Simulation summary

r2SCAN-D4//ωB97X-D3(BJ) run on the gas-phase oxidative addition Pt(CH2CHCH2)2 + HCl → PtH(CH2CHCH2)2Cl (remark: the same calculation in ωB97M-V missed its lab check on transition metals' reaction enthalpies; a species has a lower, rearranged form) finished: enthalpy of reaction at 298 K = -1.9 kJ mol⁻¹
PBE0-D3(BJ)//ωB97X-D3(BJ) run on gas-phase conversion of VOCl₃ to VO(HCOO)Cl₂ via protonolysis by HCOOH with release of HCl (remark: the same calculation in ωB97M-V missed its lab check on transition metals' reaction enthalpies) finished: enthalpy of reaction at 298 K = 27.7 kJ mol⁻¹
r2SCAN-D4//ωB97X-D3(BJ) run on gas-phase reaction MoCp2 + SiH(OSiH3)3 → MoH(Si(OSiH3)3)Cp2, second reactant: a molecular model of a hydride; surface modeled: silica (remark: not checked against measurements) finished: enthalpy of reaction at 298 K = -161.8 kJ mol⁻¹
ωB97M-V//ωB97X-D3(BJ) run on the gas-phase oxidative addition Ru(tmm)(CO)2 + PH3 → RuH(PH2)(tmm)(CO)2, tmm: trimethylenemethane (remark: this method missed its lab check on transition metals' reaction enthalpies; a species has a lower, rearranged form; a species is a high-lying triplet, not what would really form) finished: enthalpy of reaction at 298 K = 92.8 kJ mol⁻¹, Gibbs free energy of reaction at 100 °C and 1 bar = 140.2 kJ mol⁻¹, Gibbs free energy of reaction at 200 °C and 1 bar = 152.8 kJ mol⁻¹, Gibbs free energy of reaction at 300 °C and 1 bar = 164.9 kJ mol⁻¹, Gibbs free energy of reaction at 400 °C and 1 bar = 176.8 kJ mol⁻¹
PBE0-D3(BJ)//ωB97X-D3(BJ) run on exchange reaction InHF₂(g) + SiH₄(g) → InH₂F(g) + SiH₃F(g) (remark: not checked against measurements) finished: enthalpy of reaction at 298 K = -66.6 kJ mol⁻¹
rev-vdW-DF2//PBE0-D3(BJ) run on the gas-phase reaction IrCl3 → IrCl2 + Cl (remark: not checked against measurements; spin-orbit coupling is treated only roughly) finished: reaction enthalpy at 298 K = 286.3 kJ mol⁻¹
ωB97M-V//ωB97X-D3(BJ) run on gas-phase conversion of Nb(OH)₂Cl₃ to Nb(OH)₃Cl₂ via protonolysis by H₂O with release of HCl (remark: this method missed its lab check on transition metals' reaction enthalpies) finished: enthalpy of reaction at 298 K = -1.1 kJ mol⁻¹, Gibbs free energy of reaction at 100 °C and 1 bar = -3.5 kJ mol⁻¹, Gibbs free energy of reaction at 200 °C and 1 bar = -4.5 kJ mol⁻¹, Gibbs free energy of reaction at 300 °C and 1 bar = -5.6 kJ mol⁻¹, Gibbs free energy of reaction at 400 °C and 1 bar = -6.8 kJ mol⁻¹
PW6B95-D3(BJ)//ωB97X-D3(BJ) run on gas-phase protolysis Rh(EtCp)(cod) + HCOOH → Rh(HCOO)(cod) + EtCpH, EtCpH: 1-ethylcyclopentadiene, cod: 1,5-cyclooctadiene (remark: the same calculation in ωB97M-V missed its lab check on transition metals' reaction enthalpies) finished: enthalpy of reaction at 298 K = 72.7 kJ mol⁻¹
CCSD(T)//PBE0-D3(BJ) run on the gas-phase reaction Sc(MeCp)3 + NH3 → Sc(MeCp)2(NH2) + MeCpH (remark: not checked against measurements) finished: reaction enthalpy at 298 K = 11.0 kJ mol⁻¹
PBE0-D3(BJ)//ωB97X-D3(BJ) run on the gas-phase abstraction IrH(PF3)4 + H → Ir(PF3)4 + H2 (remark: the same calculation in ωB97M-V missed its lab check on transition metals' reaction enthalpies; strong spin-orbit coupling is left out) finished: enthalpy of reaction at 298 K = -80.3 kJ mol⁻¹
PBE0-D3(BJ)//ωB97X-D3(BJ) run on gas-phase reaction HfCpCl3 + Si(OH)(NH2)3 → Hf(OSi(NH2)3)CpCl2 + HCl, second reactant: a molecular model of a silanol on nitride; surface modeled: silicon nitride (remark: not checked against measurements; the new group bends back onto the metal, which a surface may not allow) finished: enthalpy of reaction at 298 K = -15.1 kJ mol⁻¹
ωB97M-V//ωB97X-D3(BJ) run on the gas-phase silylation RhCl3 + SiH2Cl2 → Rh(SiHCl2)Cl2 + HCl (remark: not checked against measurements; a ground state's spin is unsure) finished: enthalpy of reaction at 298 K = -97.4 kJ mol⁻¹, Gibbs free energy of reaction at 100 °C and 1 bar = -90.0 kJ mol⁻¹, Gibbs free energy of reaction at 200 °C and 1 bar = -87.6 kJ mol⁻¹, Gibbs free energy of reaction at 300 °C and 1 bar = -85.2 kJ mol⁻¹, Gibbs free energy of reaction at 400 °C and 1 bar = -82.9 kJ mol⁻¹
PBE0-D3(BJ)//ωB97X-D3(BJ) run on the gas-phase insertion VCl4 + SiF2 → V(SiClF2)Cl3 (remark: the same calculation in ωB97M-V missed its lab check on transition metals' reaction enthalpies) finished: enthalpy of reaction at 298 K = -127.9 kJ mol⁻¹
PBE0-D3(BJ)//ωB97X-D3(BJ) run on gas-phase reaction Co(acac)2 + SiH₂Cl₂ → Co(SiHCl₂)(acac) + Hacac, Hacac: acetylacetone (enol), acac: acetylacetonate (remark: not checked against measurements) finished: enthalpy of reaction at 298 K = 148.4 kJ mol⁻¹
r2SCAN-D4//ωB97X-D3(BJ) run on the gas-phase oxidative addition Pt(CH2CHCH2)2 + H2O → PtH(CH2CHCH2)2(OH) (remark: the same calculation in ωB97M-V missed its lab check on transition metals' reaction enthalpies; the path may end in a higher isomer of the product) finished: enthalpy of reaction at 298 K = 96.2 kJ mol⁻¹
CCSD(T)//ωB97X-D3(BJ) run on exchange reaction Al(CH₃)₂Cl(g) + SiH₂I₂(g) → Al(CH₃)₂I(g) + SiH₂ClI(g) (remark: not checked against measurements) finished: enthalpy of reaction at 298 K = -0.6 kJ mol⁻¹
r2SCAN-D4//ωB97X-D3(BJ) run on gas-phase reaction Mo(N(CH3)2)4 + Si(NH2)4 → Mo(NHSi(NH2)3)(N(CH3)2)3 + HN(CH3)2, second reactant: a molecular model of an amino group; surface modeled: silicon nitride (remark: not checked against measurements; the new group bends back onto the metal, which a surface may not allow; a ground state's spin is unsure) finished: enthalpy of reaction at 298 K = 4.9 kJ mol⁻¹
PBE0-D3(BJ)//ωB97X-D3(BJ) run on gas-phase conversion of Al(C₂H₅)₃ to Al(CH₃CH₂O)(C₂H₅)₂ via protonolysis by CH₃CH₂OH with release of C₂H₆ finished: enthalpy of reaction at 298 K = -148.0 kJ mol⁻¹
PW6B95-D3(BJ)//ωB97X-D3(BJ) run on reaction Ta(CH₃)₃Cl₂(g) + SiH₃N(CH₃)₂(g) → Ta(N(CH₃)₂)(CH₃)₃Cl(g) + SiH₃Cl(g) (ligand exchange) (remark: not checked against measurements) finished: enthalpy of reaction at 298 K = 23.4 kJ mol⁻¹
CCSD(T)//ωB97X-D3(BJ) run on reaction IrCl(CO)₃(g) + SiHCl₃(g) → Ir(SiCl₃)(CO)₃(g) + HCl(g) (remark: not checked against measurements) finished: enthalpy of reaction at 298 K = 16.1 kJ mol⁻¹
r2SCAN-D4//ωB97X-D3(BJ) run on gas-phase conversion of GeH₂I₂ to GeHI₃ via protonolysis by HI with release of H₂ finished: enthalpy of reaction at 298 K = -66.8 kJ mol⁻¹
ωB97M-V//ωB97X-D3(BJ) run on reaction MoBr₄(g) + SiHCl₃(g) → Mo(SiCl₃)Br₃(g) + HBr(g) (remark: not checked against measurements) finished: enthalpy of reaction at 298 K = 75.4 kJ mol⁻¹, Gibbs free energy of reaction at 100 °C and 1 bar = 82.1 kJ mol⁻¹, Gibbs free energy of reaction at 200 °C and 1 bar = 84.6 kJ mol⁻¹, Gibbs free energy of reaction at 300 °C and 1 bar = 87.1 kJ mol⁻¹, Gibbs free energy of reaction at 400 °C and 1 bar = 89.6 kJ mol⁻¹
CCSD(T)//ωB97X-D3(BJ) run on gas-phase oxidative addition IrCp + CH4 → IrH(CH3)Cp (remark: the same calculation in ωB97M-V missed its lab check on transition metals' reaction enthalpies; strong spin-orbit coupling is left out) finished: enthalpy of reaction at 298 K = -229.4 kJ mol⁻¹
CCSD(T)//ωB97X-D3(BJ) run on gas-phase conversion of AlCl₃ to Al(CH₃CH₂O)Cl₂ via protonolysis by CH₃CH₂OH with release of HCl finished: enthalpy of reaction at 298 K = 11.9 kJ mol⁻¹
ωB97M-V//ωB97X-D3(BJ) run on gas-phase conversion of SiCl₄ to SiCl₃SCH₃ via protonolysis by CH₃SH with release of HCl finished: enthalpy of reaction at 298 K = 25.2 kJ mol⁻¹, Gibbs free energy of reaction at 100 °C and 1 bar = 26.6 kJ mol⁻¹, Gibbs free energy of reaction at 200 °C and 1 bar = 27.2 kJ mol⁻¹, Gibbs free energy of reaction at 300 °C and 1 bar = 27.9 kJ mol⁻¹, Gibbs free energy of reaction at 400 °C and 1 bar = 28.5 kJ mol⁻¹
CCSD(T)//ωB97X-D3(BJ) run on gas-phase conversion of YCl₃ to Y(NH₂NH)Cl₂ via protonolysis by N₂H₄ with release of HCl (remark: the same calculation in ωB97M-V missed its lab check on transition metals' reaction enthalpies) finished: enthalpy of reaction at 298 K = 38.9 kJ mol⁻¹
PW6B95-D3(BJ)//ωB97X-D3(BJ) (ωB97X-V for some structures) run on gas-phase oxidative addition Ru(PhEt) + CH4 → RuH(PhEt)(CH3), PhEt: ethylbenzene (remark: the same calculation in ωB97M-V missed its lab check on transition metals' reaction enthalpies) finished: enthalpy of reaction at 298 K = -71.3 kJ mol⁻¹
PW6B95-D3(BJ)//ωB97X-D3(BJ) run on the gas-phase insertion Pt(CH3)2(CO)2 + SiF2 → Pt(SiF2CH3)(CH3)(CO)2 (remark: the same calculation in ωB97M-V missed its lab check on transition metals' reaction enthalpies) finished: enthalpy of reaction at 298 K = -238.5 kJ mol⁻¹
ωB97M-V//ωB97X-D3(BJ) run on reaction Mo(CH₂CHCH₂)₄(g) + SiH₄(g) → Mo(CH₂CHCH₂)₃(SiH₃)(g) + CH₃CHCH₂(g) (remark: not checked against measurements) finished: enthalpy of reaction at 298 K = 1.5 kJ mol⁻¹, Gibbs free energy of reaction at 100 °C and 1 bar = -25.6 kJ mol⁻¹, Gibbs free energy of reaction at 200 °C and 1 bar = -32.2 kJ mol⁻¹, Gibbs free energy of reaction at 300 °C and 1 bar = -38.7 kJ mol⁻¹, Gibbs free energy of reaction at 400 °C and 1 bar = -45.0 kJ mol⁻¹
r2SCAN-D4//ωB97X-D3(BJ) run on gas-phase conversion of Al(NH₂)₂Cl to Al(NH₂)₃ via protonolysis by NH₃ with release of HCl finished: enthalpy of reaction at 298 K = 82.4 kJ mol⁻¹
CCSD(T)//ωB97X-D3(BJ) run on gas-phase insertion reaction of GeH₂ with TiBr₄ giving Ti(GeH₂Br)Br₃ (remark: the same calculation in ωB97M-V missed its lab check on transition metals' reaction enthalpies; the bond is only partly broken in the product) finished: enthalpy of reaction at 298 K = -106.8 kJ mol⁻¹
r2SCAN-D4//ωB97X-D3(BJ) run on gas-phase conversion of SiH₂Cl₂ to PH₂SiH₂Cl via protonolysis by PH₃ with release of HCl finished: enthalpy of reaction at 298 K = 71.5 kJ mol⁻¹